Computed values

Al (aluminum) (space group Fm-3m, cubic), constant hydrostatic P = 4 GPa, tension ∥ [111], other σij relaxed, σ and ε referenced to the state under P alone
functional: r2SCAN
remark: past the first instability in r2SCAN
deformation enthalpy at 32.5% elongation: 357.9 meV per atom

a 5-layer stack of WS2 in AbA CaC AbA CaC AcA stacking, sites lettered from the bottom, anions in capitals
functional: r2SCAN+rVV10
remark: not checked against measurements
conduction band minimum at 0.53 of the way along Γ–K relative to the top vacuum level: -4.048 eV
CBM weight on layer 1 from the bottom: 5 %
CBM weight on layer 2 from the bottom: 20 %
CBM weight on layer 3 from the bottom: 24 %
CBM weight on layer 4 from the bottom: 34 %
CBM weight on layer 5 from the bottom: 17 %

second intermediate in the aqueous cleavage of the Si-N bond of Si(NH2)2-NH in the ring Si(NH2)2NH(SiH2NH)2 (a cluster model of silicon nitride) by water (helped by H3PO4), 3 further explicit waters, etchant at 1 mol/L, associative path; at this point: adduct
functional: B3LYP-D4/C-PCM
Si(central)–N(leaving) bond length: 1.754 Å
new-bond length d(Si–O): 1.662 Å
new bond–leaving group bond angle: 119 deg

bare (110) face of tungsten, reaction HfCp(OMe)3 → C8H13HfO3* + H* (by C-H scission; HfCp(OMe)3 = (cyclopentadienyl)trimethoxohafnium) at a full inhibitor layer of bis(dimethylamino)dimethylsilane (bound by SiMe2(NMe2)2 → SiC4H12N* + C2H6N*; 1.3 per nm²), surface cell area 1.48 nm², p = 10 Pa
functional: transition-state theory on optB88-vdW//r2SCAN+rVV10
remark: not checked against measurements; with estimated vibrations
Arrhenius activation energy of the surface reaction starting from the adsorbed state at 250 °C: 1.21 eV
log10 of the forward rate constant from the adsorbed state (s⁻¹) at 250 °C: -4.6
log10 of the rate constant of the reverse reaction in s⁻¹ at 250 °C: 6.5
log10 of the probability of reaction per gas-surface collision at 250 °C: -16.4

unsupported (110) nanosheet comprising 8 cationic layers of m-HfO2 (P21/c), 2x1 slab supercell without adsorbates
functional: one-shot HSE06 on r2SCAN+rVV10 orbitals and geometries
remark: not checked against measurements; the k-mesh can miss a band edge
ionization energy averaged over both surfaces: 6.83 eV
mean electron affinity of the two faces: 1.52 eV
computed bandgap energy (counting any surface states): 5.3 eV

am-InGaZnO4, Zn atom (with a share of the trapped electrons; neighbours O at 2.01, 2.02, 2.20 and 2.35 Å; nearest metal Zn at 2.38 Å; 4.31 Å from the defect) at interstitial H (charge -1; as a hydroxyl; nearest metals Zn at 2.5 Å, Ga at 2.7 Å, Zn at 2.7 Å, In at 2.8 Å and Zn at 2.8 Å)
functional: r2SCAN
remark: not checked against measurements; a learned potential made the glass; metals trap two of the electrons, and in HSE06 such forms are almost never as stable as charge +1; includes a lasting rearrangement of the glass; without the cell's charged background, about 0.2 eV higher per unit of positive charge; with the core hole its sign may differ
initial-state Zn 1s core-level shift (CLS) from the mean Zn binding energy in the defect-free film: 0.66 eV
defect-induced initial-state shift in the Zn 1s binding energy of the same atom: 0.72 eV

bare, unpassivated (110) RuAl, surface Ru atom (bonded to 6 Al and 4 Ru, and to 3 C of the adsorbate; 0.1 Å above the adsorbate-free surface's top heavy atom) beside reacted hexafluorobutadiene (split into 3 × F (on Al and Ru) and C4F3 (on Al and Ru)), areal coverage of 1.00 per square nanometer
functional: PBEsol ΔSCF on r2SCAN+rVV10 geometries
remark: its lab check passed, but had no case like this; its calibration, in a metal, may not carry over; other products may be lower
Fermi-referenced Ru 3d5/2 XPS binding energy calibrated to a single measured peak: 279.49 eV

gaseous tris(dimethylamido)indium (In(NMe2)3), N atom (bonded to 2 C and In; one of 3 alike), free gas-phase molecule
functional: PBEsol ΔSCF on r2SCAN+rVV10 geometries
remark: its lab check passed, but lacked some of these elements
vacuum-referenced N 1s core-level binding energy calibrated against one experimental peak: 403.41 eV
N 1s CLS relative to N coordinated to 3 H in an isolated NH3 molecule: -2.11 eV

amorphous Si3N4 with 4.3 NH2 and 4.3 NH per 100 Å² of surface, reaction N-[C3H7Cl2Si]* + HfCp(NMe2)3 → N-Hf(C5H5)(NMe2)2* + [C3H7Cl2Si]NMe2 (HfCp(NMe2)3 = (cyclopentadienyl)tris(dimethylamido)hafnium) at a full inhibitor layer of trichloro(propyl)silane (bound by Si(nPr)Cl3 + H* → SiC3H7Cl2* + HCl; 2.6 per nm²), less one molecule per cell,, surface cell area 1.16 nm², p = 10 Pa
functional: transition-state theory on HSE06-D3(BJ)//r2SCAN+rVV10
remark: not checked against measurements; from a constrained structure, not a true saddle; its edge-sharing tetrahedra may be unusually reactive; one patch of a glass that a learned potential made; the slab has a lower form; with estimated vibrations
log10 of the forward rate constant from the adsorbed state (s⁻¹) at 250 °C: -29.6

amorphous mixed oxide of indium, gallium and zinc in the atomic proportions 4:2:3, In atom (bonded to 7 O; 3.71 Å from the defect) at an O vacancy holding one H (charge -1; as H on metal; the missing O was bonded to 2 In and 2 Zn; nearest metals Zn at 1.8 Å, Zn at 1.9 Å, In at 2.1 Å, In at 2.5 Å and Zn at 3.6 Å)
functional: r2SCAN
remark: such values missed their lab check, which had only other elements; a learned potential made the glass; it may ionize in a larger cell; metals trap two of the electrons, and in HSE06 such forms are almost never as stable as charge +1
QCC C_Q for In-115: -98 MHz
ηQ: 0.73

gaseous GeCl3(O2CH)⁻, doublet, anion of: trichloro(formato)germane
functional: ωB97X-D3(BJ)
narrowest Cl–Ge–O angle: 85 deg
θ_max(Cl–Ge–O): 146 deg
O-Ge-O bond angle: 50 deg

gas-phase electron-impact dissociative ionization TiCl3I + e⁻ → I⁺ + TiCl3 + 2e⁻
functional: PBE0-D3(BJ)//ωB97X-D3(BJ)
remark: not checked against measurements; includes a large, rough spin-orbit shift
Eth (thermochemical, 0 K): 12.74 eV

Si(110) at 1 ML H coverage (one H on every top-layer Si), reaction PCl3 → PCl2* + Cl* (opening one of the surface's Si-Si bonds), surface cell area 1.25 nm², p = 10 Pa
functional: transition-state theory on r2SCAN+rVV10
remark: this method missed its lab check on sticking probabilities; the product can fall back, so it assumes a further step that takes 1 s; with estimated vibrations
log10 of the net rate per site in s⁻¹ at 150 °C, ignoring competing reactions: -24.4
log10 of the net rate per site in s⁻¹ at 250 °C, ignoring competing reactions: -19.7
log10 of the net rate per site in s⁻¹ at 350 °C, ignoring competing reactions: -16.5
log10 of the net rate per site in s⁻¹ at 450 °C, ignoring competing reactions: -14.6

Al–Ti co-doped polar o-phase HfO2 (Pca2_1) with Al on 6.25% and Ti on 3.12% of cation sites, compensated by vacancies on 1.56% of O sites, unstressed, disorder represented by a single Hf29Al2TiO63 quasirandom cell
functional: LDA
remark: not checked against measurements; uncertain, as one strain is very soft
bulk modulus K (VRH): 222 GPa
modulus of rigidity (Hill average): 99 GPa

added Si atom in a-Ta50Si20N30, initially placed in the largest voids and relaxed, averaged over sites
functional: RPBE on r2SCAN geometries
remark: not checked against measurements; a learned potential made the glass; the glass settled further at some sites
solution energy relative to bulk Si: 0.62 eV

bare Ru(0001), reaction Ru(PhEt)(Et-chd) → Ru(PhEt)* + Et-chd* (Ru(PhEt)(Et-chd) = (1-ethyl-1,4-cyclohexadiene)(ethylbenzene)ruthenium) at a full inhibitor layer of bis(dimethylamino)dimethylsilane (bound by SiMe2(NMe2)2 → SiC6H17N2* + ½ H2; 1.9 per nm²), 1.57 nm² cell
functional: r2SCAN+rVV10
remark: not checked against measurements; a spectator ligand has slipped on or left its metal; the inhibitors move aside, over an unknown barrier
reaction energy from the separated reactants to the adsorbed products: -0.38 eV

Al + S system (two neutral atoms in free space), lowest state found, referenced to the free atoms
functional: scalar-relativistic Hartree-Fock
remark: not checked against measurements
interaction energy ΔE_int at 0.125 Å: 10579.2 eV
interaction energy ΔE_int at 0.15 Å: 7769.7 eV
interaction energy ΔE_int at 0.2 Å: 4532.3 eV
interaction energy ΔE_int at 0.25 Å: 2848.8 eV
interaction energy ΔE_int at 0.3 Å: 1911.9 eV
interaction energy ΔE_int at 0.35 Å: 1362.2 eV

amorphous Ga-Zn oxide (Ga:Zn = 5:1), O atom (bonded to 3 Ga; to 4 Ga without the defect; 2.73 Å from the defect) at an O vacancy (charge +2; the missing O was bonded to 3 Ga and 1 Zn; nearest metals Ga at 2.1 Å, Ga at 2.3 Å, Ga at 2.8 Å, Zn at 2.9 Å and Ga at 3.1 Å)
functional: HSE06 on r2SCAN geometries
remark: such values missed their lab check; a learned potential made the glass; includes a lasting rearrangement of the glass
oxygen-17 quadrupolar coupling C_Q: 2.69 MHz

amorphous mixed oxide of indium, gallium and zinc in the atomic proportions 10:1:1, O atom (bonded to 3 In; 2.68 Å from the defect) at interstitial H (charge -1; as H on metal; nearest metals In at 1.8 Å, In at 1.8 Å, In at 3.2 Å, In at 3.3 Å and In at 3.5 Å)
functional: LAK on r2SCAN geometries
remark: such values missed their lab check; a learned potential made the glass; usually not the lowest form at this charge; includes a lasting rearrangement of the glass
oxygen-17 quadrupolar coupling C_Q: 2.85 MHz

one Au atom on free-standing monolayer h-BN with a 21.8° tilt boundary of pentagons and heptagons, with N-N bonds
functional: RPBE on r2SCAN+rVV10 geometries
remark: the same calculation in r2SCAN+rVV10 missed its lab check
binding strength at the deepest site, measured from the isolated atom (positive if bound): 0.01 eV
saddle-point energy for passing through, measured from the free-atom limit: 3.80 eV
energy of the lowest-energy site referenced to the adatom on the pristine sheet: -0.20 eV
transition-state energy of through-layer migration, adatom on the pristine layer as reference: 3.61 eV

Ti + Pt system (two neutral atoms in free space), lowest state found, referenced to the free atoms
functional: scalar-relativistic MP2
remark: not checked against measurements; lacks spin-orbit coupling, which matters here
interaction energy ΔE_int at 1 Å: 139.2 eV
interaction energy ΔE_int at 1.1 Å: 83.11 eV
interaction energy ΔE_int at 1.2 Å: 48.68 eV
interaction energy ΔE_int at 1.3 Å: 27.47 eV
interaction energy ΔE_int at 2 Å: -4.518 eV

unimolecular decomposition of TaO2I(g) to TaO2(g) and I(g)
functional: B2GP-PLYP-D3(BJ)//ωB97X-D3(BJ)
remark: not checked against measurements
bond dissociation energy (BDE) at 0 K: 3.30 eV

the gas-phase oxidative addition Ru(CH3)Cp(CO) + SiH2Cl2 → Ru(SiH2Cl)(CH3)CpCl(CO)
functional: transition-state theory with Eckart tunneling on ωB97M-V//ωB97X-D3(BJ)
remark: this method missed its lab check on rates; part of the path wasn't followed, so the barrier may be higher; overstated, as the saddle lies below the reactants; may be far slower at low pressure; the pair may be trapped as a complex
log10(k∞/k_coll) at 100 °C: -1.2
log10(k∞/k_coll) at 200 °C: -2.4
log10(k∞/k_coll) at 300 °C: -3.1
log10(k∞/k_coll) at 400 °C: -3.6

gaseous B(CF3), name: (trifluoromethyl)boron
functional: r2SCAN-D4//ωB97X-D3(BJ)
remark: this method's mean absolute error is over its lab check's limit
VIE: 9.89 eV

a 4-atom Cu cluster on bare α-MoO3(010), unreacted with the surface
functional: HSE06+D3(BJ)//r2SCAN+rVV10
remark: the same calculation in r2SCAN+rVV10 missed its lab check; may include a change of the surface itself; the program warned about an electronic state
energy of the heaped or upright form less the flat-lying form: -0.18 eV

Ge(100) 2×1 with both atoms of every dimer bearing one Cl, etch step (*Ge)GeCl3 + Cl(g) → *Ge• + GeCl4(g) (Cl• breaking the last Ge-Ge back bond; once the site has reacted with 2 Cl2), surface area of 1.28 nm² per cell
functional: RPBE//r2SCAN+rVV10
remark: r2SCAN+rVV10 missed its lab check on barriers; includes the strain of a crowded layer; semilocal DFT tends to lower or remove radicals' barriers; without the halogen atom's spin-orbit coupling
transition-state energy vs. reactants at infinite separation: 0.28 eV

thin SiC layer, melted and quenched, on top of an fcc-Ir(100) surface, layer areal density 44 atoms/nm², average of 2 samples, 118 Å² in-plane cell
functional: PBEsol + Boltzmann transport
remark: the same calculation in r2SCAN missed its lab check; a learned potential made the layer
drift-momentum loss fraction 1 − p on electron scattering (specular = 0): 0.706
resistivity size-effect coefficient per surface, Δρ × t, thick-film limit: 5.18 μΩ cm nm

the gas-phase dissociative ionization e⁻ + BH2(OH2) → BH(OH2) + H⁺ + 2 e⁻
functional: B2GP-PLYP-D3(BJ)//ωB97X-D3(BJ)
remark: not checked against measurements; a structure keeps a stray imaginary mode; the neutral has a lower form
Eth (thermochemical, 0 K): 17.38 eV

Al(N(CH3)2)2(EtCp) adsorbed on Al/Ir-terminated IrAl(110)
functional: optB88-vdW//rev-vdW-DF2
remark: the same calculation in rev-vdW-DF2 missed its lab check
energy of adsorption (negative = exothermic): -3.36 eV
formation energy (reference phases: Al(s), CH4(g), NH3(g), H2(g)): 6.63 eV

gallium zinc oxide (amorphous, 1 Ga per 5 Zn), Zn atom (bonded to 3 O at 1.86 to 1.92 Å), quenched structure 1, no defects
functional: r2SCAN
remark: such values missed their lab check; a learned potential made the glass
⁶⁷Zn quadrupolar coupling constant C_Q: 54.9 MHz
ηQ: 0.29

W in place of one Si atom 5.4 Å below the Si-terminated C49-TiSi2(021) surface, axes a < c < b
functional: BEEF-vdW on rescaled rev-vdW-DF2 geometries
remark: the same calculation in rev-vdW-DF2 missed its lab check on pure metals; the real surface would probably be partly covered by its own adatoms
substitutional formation energy E_form (W supplied by solid tungsten, Si removed to solid silicon): 1.91 eV

cubic In2O3 (Ia-3) doped with 1.9×10²¹ cm⁻³ Cl (4.17% of the O sites), periodically doped with neutral impurities, r2SCAN cell parameters from before doping, excluding SOC
functional: TASK on r2SCAN geometries
remark: not checked against measurements
shift of the valence band maximum on doping, referenced to the host atomic cores: -0.061 eV
unfolded spectral weight of the valence band maximum: 94 %
chlorine character of the valence band edge: 1.5 %
ΔEC on doping (host-core aligned): -0.093 eV
spectral weight retained by the conduction band edge: 97 %
Cl character of the CBM: 1.7 %